Calculated properties

crystal & symmetry & case & functional & heat of formation [eV/atom] \\
\hline
SbOF & R3 & - & r²SCAN+D4 & -1.8 \\
PaB6 & Pm-3m & - & r²SCAN & -0.4 \\
Y20Al19B18 & P-3m1 & - & r²SCAN & -0.6 \\
rhombohedral scandium(III) telluride & R-3c, no. 167 & NM calculation & r²SCAN+rVV10 & -1.4 \\
rhombohedral Pb₅Ta₄O₁₅ & R-3m, no. 166 & - & HSE06 & -2.1 \\
Cd(NO3)Cl & P21 & - & r²SCAN+rVV10 & -0.8 \\
orthorhombic WNiB₂ & Pnma, no. 62 & - & r²SCAN & -0.3 \\
Ga(NH3)H3 & Pmn21 & - & HSE06+D3 & -0.2 \\
Pd4AuTl3Se2 & I4/mmm & - & r²SCAN+rVV10 & -0.3 \\
trigonal Rb₂KGe₃Cl₉ & P3c1, no. 158 & - & r²SCAN+rVV10 & -1.5 \\
orthorhombic Na₂PdO₂ & Immm, no. 71 & - & r²SCAN & -1.2 \\
cubic Cs₂RbLuF₆ & Fm-3m, no. 225 & - & r²SCAN & -3.6 \\